Computed values

V<sub>3</sub>In [Cmcm, no. 63], at the lattice parameters of V<sub>3</sub>Al | HISS+SOC | DOS within ~0.2 eV of E<sub>F</sub> 0.289 states/eV per atom